Simulation summary

At the LDA level, Pb-substituted Pbca ZrO2 (antipolar orthorhombic), Pb/(all cations) = 9.38%, compensating O vacancy site fraction = 4.69% (stress-free, Zr29Pb3O61 SQS supercell, one configuration) (remark: not checked against measurements) shows a minimum pseudocubic lattice parameter of 4.966 Å, a middle pseudocubic lattice parameter of 5.099 Å and a longest pseudocubic lattice parameter of 5.247 Å.
At the r2SCAN+rVV10 level, tetragonal (P42/nmc) Hf0.5Zr0.5O2 with Sr on 6.25% of the cation sites and compensating vacancies on 3.12% of the O sites (stress-free, one quasi-random Hf15Zr15Sr2O62 cell) (remark: not checked against measurements; the tetragonal cell is distorted, and is tetragonal only on average) shows a minimum pseudocubic lattice parameter of 5.109 Å, a middle pseudocubic lattice parameter of 5.121 Å and a longest pseudocubic lattice parameter of 5.168 Å.
According to HSE06, baddeleyite-type HfO2 (P21/c) containing compensating V_O on 1.56% of the O sublattice and 6.25% Al (cation basis) that fills in turn neighboring cation planes whose normal is the polar phase's b axis (variable-cell relaxation to zero stress, Hf30Al2O63 supercell) (remark: not checked against measurements) has a minimum pseudocubic lattice parameter of 5.112 Å, a middle pseudocubic lattice parameter of 5.150 Å and a longest pseudocubic lattice parameter of 5.306 Å.
According to r2SCAN+rVV10, barium-doped Hf0.5Zr0.5O2, monoclinic P21/c polymorph, 3.12% cation-site substitution, 1.56% of O sites vacant as compensation (εxx = εyy = +2% referred to the polar phase's (111) plane, this phase's own lowest-energy orientation, one SQS realization, Zr16Hf15BaO63) (remark: not checked against measurements) has a minimum pseudocubic lattice parameter of 4.968 Å, a middle pseudocubic lattice parameter of 5.138 Å and a longest pseudocubic lattice parameter of 5.331 Å.
According to r²SCAN, gadolinium-doped Hf0.5Zr0.5O2, monoclinic P21/c polymorph, 6.25% cation-site substitution, 1.56% of O sites vacant as compensation (εxx = εyy = +2% referred to the polar phase's (111) plane, this phase's own lowest-energy orientation, one SQS realization, Hf15Zr15Gd2O63) (remark: not checked against measurements) has a minimum pseudocubic lattice parameter of 5.005 Å, a middle pseudocubic lattice parameter of 5.163 Å and a longest pseudocubic lattice parameter of 5.339 Å.
According to HSE06, m-phase ZrO2 (P21/c) containing lanthanum at 6.25% and niobium at 6.25% of all cations (stress-free, Zr28La2Nb2O64 SQS supercell, one configuration) (remark: not checked against measurements) has a minimum pseudocubic lattice parameter of 5.180 Å, a middle pseudocubic lattice parameter of 5.214 Å and a longest pseudocubic lattice parameter of 5.366 Å.
At the r2SCAN+rVV10 level, antipolar orthorhombic (Pbca) ZrO2 with Ti on 6.25% of the cation sites (clamped to the polar phase's (001) plane at +1% biaxial strain, in its own lowest orientation, one quasi-random Zr30Ti2O64 cell) (remark: not checked against measurements) shows a minimum pseudocubic lattice parameter of 4.970 Å, a middle pseudocubic lattice parameter of 5.091 Å and a longest pseudocubic lattice parameter of 5.317 Å.
According to r²SCAN, Sr-substituted Pbca HfO2 (antipolar orthorhombic), Sr/(all cations) = 3.12%, compensating O vacancy site fraction = 1.56% (εxx = εyy = 0% referred to the polar phase's (001) plane, this phase's own lowest-energy orientation, one SQS realization, Hf31SrO63) (remark: not checked against measurements) has a minimum pseudocubic lattice parameter of 5.035 Å, a middle pseudocubic lattice parameter of 5.080 Å and a longest pseudocubic lattice parameter of 5.259 Å.
At the LDA level, HfO2 (T phase, P42/nmc symmetry) (on a (101) polar-phase template at +1% epitaxial strain, each phase in its own minimum-energy orientation) (remark: not checked against measurements) shows a minimum pseudocubic lattice parameter of 5.008 Å, a middle pseudocubic lattice parameter of 5.027 Å and a longest pseudocubic lattice parameter of 5.118 Å.
According to r2SCAN+rVV10, tetragonal (P42/nmc) HfO2 with Mg on 6.25% of the cation sites and compensating vacancies on 3.12% of the O sites (clamped to the polar phase's (001) plane at 0% biaxial strain, in its own lowest orientation, one quasi-random Hf30Mg2O62 cell) (remark: not checked against measurements; the tetragonal cell is distorted, and is tetragonal only on average) has a minimum pseudocubic lattice parameter of 5.024 Å, a middle pseudocubic lattice parameter of 5.051 Å and a longest pseudocubic lattice parameter of 5.204 Å.
According to r²SCAN, m-phase ZrO2 (P21/c) containing yttrium at 3.12% and tantalum at 3.12% of all cations (stress-free, Zr30YTaO64 SQS supercell, one configuration) (remark: not checked against measurements) has a minimum pseudocubic lattice parameter of 5.157 Å, a middle pseudocubic lattice parameter of 5.227 Å and a longest pseudocubic lattice parameter of 5.332 Å.
At the PBEsol level, 12.5 cat.% Mo-doped tetragonal HfO2 (P42/nmc) with compensating vacancies on 6.25% of cation sites (stress-free, Hf26Mo4O64 SQS supercell, one configuration) (remark: not checked against measurements; the tetragonal cell is distorted, and is tetragonal only on average) shows a minimum pseudocubic lattice parameter of 5.035 Å, a middle pseudocubic lattice parameter of 5.056 Å and a longest pseudocubic lattice parameter of 5.219 Å.
According to LDA, In/Ta co-doped tetragonal ZrO2 (P42/nmc) with 3.12% In and 3.12% Ta on the cation sites (stress-free, Zr30InTaO64 SQS supercell, one configuration) (remark: not checked against measurements) has a minimum pseudocubic lattice parameter of 5.031 Å, a middle pseudocubic lattice parameter of 5.032 Å and a longest pseudocubic lattice parameter of 5.120 Å.
At the HSE06 level, strontium-doped Hf0.5Zr0.5O2, monoclinic P21/c polymorph, 3.12% cation-site substitution, 1.56% of O sites vacant as compensation (stress-free, Zr16Hf15SrO63 SQS supercell, one configuration) (remark: not checked against measurements) shows a minimum pseudocubic lattice parameter of 5.150 Å, a middle pseudocubic lattice parameter of 5.201 Å and a longest pseudocubic lattice parameter of 5.324 Å.
According to PBEsol, m-phase Hf0.5Zr0.5O2 (P21/c) containing lanthanum at 6.25% and phosphorus at 6.25% of all cations (stress-free, Hf14Zr14La2P2O64 SQS supercell, one configuration) (remark: not checked against measurements) has a minimum pseudocubic lattice parameter of 5.182 Å, a middle pseudocubic lattice parameter of 5.185 Å and a longest pseudocubic lattice parameter of 5.370 Å.
According to r²SCAN, tetragonal (P42/nmc) ZrO2 with Y on 6.25% of the cation sites, Si on 3.12% of the cation sites and compensating vacancies on 1.56% of the O sites (stress-free, one quasi-random Zr29Y2SiO63 cell) (remark: not checked against measurements) has a minimum pseudocubic lattice parameter of 5.105 Å, a middle pseudocubic lattice parameter of 5.123 Å and a longest pseudocubic lattice parameter of 5.221 Å.
At the r2SCAN+rVV10 level, monoclinic ZrO2 (P21/c) (on a (101) polar-phase template at -3% epitaxial strain, each phase in its own minimum-energy orientation) (remark: not checked against measurements; the monoclinic phase is strongly distorted) shows a minimum pseudocubic lattice parameter of 4.909 Å, a middle pseudocubic lattice parameter of 5.229 Å and a longest pseudocubic lattice parameter of 5.479 Å.
At the r2SCAN+rVV10 level, m-Hf0.5Zr0.5O2 (space group P21/c) with substitutional Ga at 6.25% and Sc at 6.25% of cation sites plus charge-compensating vacancies at 3.12% of O sites (stress-free, Hf14Zr14Ga2Sc2O62 SQS supercell, one configuration) (remark: not checked against measurements) shows a minimum pseudocubic lattice parameter of 5.095 Å, a middle pseudocubic lattice parameter of 5.175 Å and a longest pseudocubic lattice parameter of 5.264 Å.
According to r²SCAN, Ca-substituted Pbca ZrO2 (antipolar orthorhombic), Ca/(all cations) = 6.25%, compensating O vacancy site fraction = 3.12% (stress-free, Zr30Ca2O62 SQS supercell, one configuration) (remark: not checked against measurements) has a minimum pseudocubic lattice parameter of 5.047 Å, a middle pseudocubic lattice parameter of 5.138 Å and a longest pseudocubic lattice parameter of 5.285 Å.
According to r²SCAN, antipolar orthorhombic (Pbca) Hf0.5Zr0.5O2 where Ge occupies 3.12% of the cation sites and uncompensated vacancies occupy 1.56% of the O sites (stress-free, Zr16Hf15GeO63 SQS supercell, one configuration) (remark: not checked against measurements) has a minimum pseudocubic lattice parameter of 5.022 Å, a middle pseudocubic lattice parameter of 5.095 Å and a longest pseudocubic lattice parameter of 5.259 Å.
According to r²SCAN, monoclinic (P21/c) ZrO2 with Ba on 3.12% of the cation sites and compensating vacancies on 1.56% of the O sites (clamped to the polar phase's (111) plane at +2% biaxial strain, in its own lowest orientation, one quasi-random Zr31BaO63 cell) (remark: not checked against measurements) has a minimum pseudocubic lattice parameter of 5.000 Å, a middle pseudocubic lattice parameter of 5.178 Å and a longest pseudocubic lattice parameter of 5.362 Å.
At the HSE06 level, gallium-doped Hf0.5Zr0.5O2, monoclinic P21/c polymorph, 12.5% cation-site substitution, 3.12% of O sites vacant as compensation (stress-free, Hf14Zr14Ga4O62 SQS supercell, one configuration) (remark: not checked against measurements) shows a minimum pseudocubic lattice parameter of 5.118 Å, a middle pseudocubic lattice parameter of 5.145 Å and a longest pseudocubic lattice parameter of 5.302 Å.
According to HSE06, tetragonal (P42/nmc) ZrO2 with Mg on 3.12% of the cation sites and Mo on 3.12% of the cation sites (stress-free, one quasi-random Zr30MgMoO64 cell) (remark: not checked against measurements) has a minimum pseudocubic lattice parameter of 5.074 Å, a middle pseudocubic lattice parameter of 5.077 Å and a longest pseudocubic lattice parameter of 5.201 Å.
According to LDA, monoclinic (P21/c) ZrO2 with Ba on 3.12% of the cation sites and Nb on 6.25% of the cation sites (stress-free, one quasi-random Zr29Nb2BaO64 cell) (remark: not checked against measurements) has a minimum pseudocubic lattice parameter of 5.094 Å, a middle pseudocubic lattice parameter of 5.196 Å and a longest pseudocubic lattice parameter of 5.232 Å.
At the LDA level, m-ZrO2 (space group P21/c) with substitutional Al at 6.25% and Gd at 6.25% of cation sites plus charge-compensating vacancies at 3.12% of O sites (stress-free, Zr28Al2Gd2O62 SQS supercell, one configuration) (remark: not checked against measurements) shows a minimum pseudocubic lattice parameter of 5.085 Å, a middle pseudocubic lattice parameter of 5.166 Å and a longest pseudocubic lattice parameter of 5.245 Å.
According to LDA, monoclinic (P21/c) ZrO2 with Cd on 3.12% of the cation sites and compensating vacancies on 1.56% of the O sites (stress-free, one quasi-random Zr31CdO63 cell) (remark: not checked against measurements) has a minimum pseudocubic lattice parameter of 5.094 Å, a middle pseudocubic lattice parameter of 5.180 Å and a longest pseudocubic lattice parameter of 5.254 Å.
At the r²SCAN level, aluminum-doped Hf0.5Zr0.5O2, monoclinic P21/c polymorph, 6.25% cation-site substitution, 1.56% of O sites vacant as compensation (εxx = εyy = +3% referred to the polar phase's (111) plane, this phase's own lowest-energy orientation, one SQS realization, Hf15Zr15Al2O63) (remark: not checked against measurements) shows a minimum pseudocubic lattice parameter of 4.997 Å, a middle pseudocubic lattice parameter of 5.161 Å and a longest pseudocubic lattice parameter of 5.301 Å.
At the r2SCAN+rVV10 level, (Al, Ti)-codoped ZrO2 in the antipolar Pbca structure (12.5% and 6.25% cation substitution, respectively, with compensating vacancies at 3.12% of O sites) (stress-free, Zr26Al4Ti2O62 SQS supercell, one configuration) (remark: not checked against measurements) shows a minimum pseudocubic lattice parameter of 4.992 Å, a middle pseudocubic lattice parameter of 5.044 Å and a longest pseudocubic lattice parameter of 5.182 Å.
At the HSE06 level, tetragonal (P42/nmc) Hf0.5Zr0.5O2 with Y on 12.5% of the cation sites, Ge on 6.25% of the cation sites and compensating vacancies on 3.12% of the O sites (stress-free, one quasi-random Hf13Zr13Y4Ge2O62 cell) (remark: not checked against measurements; the tetragonal cell is distorted, and is tetragonal only on average) shows a minimum pseudocubic lattice parameter of 5.096 Å, a middle pseudocubic lattice parameter of 5.112 Å and a longest pseudocubic lattice parameter of 5.173 Å.
At the LDA level, Sc-substituted Pbca Hf0.5Zr0.5O2 (antipolar orthorhombic), Sc/(all cations) = 6.25%, compensating O vacancy site fraction = 1.56% (εxx = εyy = -1% referred to the polar phase's (001) plane, this phase's own lowest-energy orientation, one SQS realization, Hf15Zr15Sc2O63) (remark: not checked against measurements) shows a minimum pseudocubic lattice parameter of 4.946 Å, a middle pseudocubic lattice parameter of 5.053 Å and a longest pseudocubic lattice parameter of 5.135 Å.
According to r2SCAN+rVV10, indium-doped HfO2, monoclinic P21/c polymorph, 6.25% cation-site substitution, 1.56% of O sites vacant as compensation (stress-free, Hf30In2O63 SQS supercell, one configuration) (remark: not checked against measurements) has a minimum pseudocubic lattice parameter of 5.104 Å, a middle pseudocubic lattice parameter of 5.180 Å and a longest pseudocubic lattice parameter of 5.275 Å.
At the r2SCAN+rVV10 level, Pbcn HfO2 with Si on 6.25% of the cation sublattice and 1.56% of the O sublattice vacant, uncompensated (stress-free, Hf30Si2O63 SQS supercell, one configuration) (remark: not checked against measurements) shows a minimum pseudocubic lattice parameter of 4.918 Å, a middle pseudocubic lattice parameter of 5.101 Å and a longest pseudocubic lattice parameter of 5.534 Å.